DFT results

## PaSr₂Te₆Tl₃ (C2/m)
r2SCAN+rVV10 results
average net Bader charge per Tl atom: 0.49 e
average net Bader charge per Sr atom: 1.47 e
average net Bader charge per Pa atom: 1.91 e
average net Bader charge per Te atom: -1.05 e

## Ti₄Zr₃ (P6₃/m)
r2SCAN results
average net Bader charge per Zr atom: 0.07 e
average net Bader charge per Ti atom: -0.04 e

## gillespite-type CrO₁₀Si₄Sr
r2SCAN+U results
average net Bader charge per Sr atom: 1.69 e
average net Bader charge per Cr atom: 1.47 e
average net Bader charge per Si atom: 3.35 e
average net Bader charge per O atom: -1.66 e

## hexagonal gadolinium trihydride (P3̄c1)
r2SCAN results
average net Bader charge per Gd atom: 1.87 e
average net Bader charge per H atom: -0.62 e

## NbSSe (P3̄m1)
r2SCAN+rVV10 results
average net Bader charge per Nb atom: 1.63 e
average net Bader charge per Se atom: -0.74 e
average net Bader charge per S atom: -0.89 e

## K2SiO3 (P21/c)
r2SCAN results
average net Bader charge per K atom: 0.85 e
average net Bader charge per Si atom: 3.29 e
average net Bader charge per O atom: -1.67 e

## BCeN₂ (P1̄)
r2SCAN results
average net Bader charge per Ce atom: 1.95 e
average net Bader charge per B atom: 2.21 e
average net Bader charge per N atom: -2.08 e

## double perovskite CaIrO₆Sr₂
r2SCAN results
average net Bader charge per Sr atom: 1.63 e
average net Bader charge per Ca atom: 1.56 e
average net Bader charge per Ir atom: 2.29 e
average net Bader charge per O atom: -1.19 e

## C₂₈H₂₀N₆ (P1̄)
r2SCAN+rVV10 results
average net Bader charge per C atom: 0.22 e
average net Bader charge per H atom: 0.07 e
average net Bader charge per N atom: -1.26 e

## Ba6N3Br2Cl (C2/m)
r2SCAN+rVV10 results
average net Bader charge per Ba atom: 1.35 e
average net Bader charge per N atom: -1.86 e
average net Bader charge per Br atom: -0.82 e
average net Bader charge per Cl atom: -0.85 e

## CuNiO₄Sn (Imma)
r2SCAN+U results
average net Bader charge per Cu atom: 1.24 e
average net Bader charge per Ni atom: 1.31 e
average net Bader charge per Sn atom: 2.52 e
average net Bader charge per O atom: -1.27 e

## C₂H₉B₇Sb₂ (Pna2₁)
r2SCAN+rVV10 results
average net Bader charge per B atom: 0.91 e
average net Bader charge per C atom: -1.77 e
average net Bader charge per Sb atom: 0.66 e
average net Bader charge per H atom: -0.46 e

## CsNiPdF6 (C2)
r2SCAN+U results
average net Bader charge per Cs atom: 0.96 e
average net Bader charge per Ni atom: 1.49 e
average net Bader charge per Pd atom: 1.59 e
average net Bader charge per F atom: -0.67 e

## NbPd2Au (Pm)
r2SCAN results
average net Bader charge per Nb atom: 1.53 e
average net Bader charge per Pd atom: -0.44 e
average net Bader charge per Au atom: -0.64 e

## Mg14GaSb (Amm2)
r2SCAN results
average net Bader charge per Ga atom: -1.79 e
average net Bader charge per Sb atom: -2.36 e

## Fe₁₁O₂₄Ti₅ (P1)
r2SCAN+U results
average net Bader charge per Fe atom: 1.73 e
average net Bader charge per Ti atom: 2.35 e
average net Bader charge per O atom: -1.28 e

## PtRh₅Zr₂ (Pbam)
r2SCAN results
average net Bader charge per Zr atom: 1.78 e
average net Bader charge per Rh atom: -0.53 e
average net Bader charge per Pt atom: -0.90 e

## EuMgO₆SrW (F4̄3m)
r2SCAN results
average net Bader charge per Sr atom: 1.64 e
average net Bader charge per Eu atom: 1.70 e
average net Bader charge per Mg atom: 1.76 e
average net Bader charge per W atom: 3.09 e
average net Bader charge per O atom: -1.36 e

## AgAu₂In (Fm3̄m)
r2SCAN results
average net Bader charge per Au atom: -0.51 e
average net Bader charge per Ag atom: 0.18 e
average net Bader charge per In atom: 0.84 e

## Ac₂S₅Sr₂ (Cmce)
r2SCAN+rVV10 results
average net Bader charge per Sr atom: 1.54 e
average net Bader charge per Ac atom: 2.02 e
average net Bader charge per S atom: -1.43 e

## MgRh₄Sc₂Zn (R3̄m)
r2SCAN results
average net Bader charge per Sc atom: 1.58 e
average net Bader charge per Mg atom: 1.58 e
average net Bader charge per Rh atom: -1.25 e
average net Bader charge per Zn atom: 0.26 e

## Al₃Sc₂Zr₃ (Pm)
r2SCAN results
average net Bader charge per Sc atom: 1.29 e
average net Bader charge per Zr atom: 0.48 e
average net Bader charge per Al atom: -1.34 e

## Ag₅Mg₄Sc (P4/mmm)
r2SCAN results
average net Bader charge per Sc atom: 1.55 e
average net Bader charge per Mg atom: 1.55 e
average net Bader charge per Ag atom: -1.55 e

## CaSn₄Te₅ (I4/mmm)
r2SCAN+rVV10 results
average net Bader charge per Ca atom: 1.47 e
average net Bader charge per Sn atom: 0.70 e
average net Bader charge per Te atom: -0.85 e

## Ca₂Cs₃I₇ (I4/mmm)
r2SCAN+rVV10 results
average net Bader charge per Cs atom: 0.85 e
average net Bader charge per Ca atom: 1.51 e
average net Bader charge per I atom: -0.80 e

## RuTaZr (Cmcm)
r2SCAN results
average net Bader charge per Zr atom: 1.43 e
average net Bader charge per Ta atom: 0.16 e
average net Bader charge per Ru atom: -1.59 e

## AgCe₅Sn₃ (P6₃/mcm)
r2SCAN results
average net Bader charge per Ce atom: 1.19 e
average net Bader charge per Ag atom: -0.77 e
average net Bader charge per Sn atom: -1.72 e

## Ga₄IrRh₂Ru (R3̄m)
r2SCAN results
average net Bader charge per Ru atom: -0.61 e
average net Bader charge per Rh atom: -0.62 e
average net Bader charge per Ir atom: -1.02 e
average net Bader charge per Ga atom: 0.72 e

## Bi₃CaPd₂ (Pmc2₁)
r2SCAN+rVV10 results
average net Bader charge per Ca atom: 1.38 e
average net Bader charge per Pd atom: -0.74 e
average net Bader charge per Bi atom: 0.03 e

## As₂FeO₈Y (I4̄m2)
r2SCAN+U results
average net Bader charge per Y atom: 2.31 e
average net Bader charge per Fe atom: 2.05 e
average net Bader charge per As atom: 2.83 e
average net Bader charge per O atom: -1.25 e

## F₁₉Sr₄Zn₆ (I23)
r2SCAN results
average net Bader charge per Sr atom: 1.74 e
average net Bader charge per Zn atom: 1.42 e
average net Bader charge per F atom: -0.82 e

## Ag₃SrZn (P6₃/mmc)
r2SCAN results
average net Bader charge per Sr atom: 1.41 e
average net Bader charge per Ag atom: -0.52 e
average net Bader charge per Zn atom: 0.15 e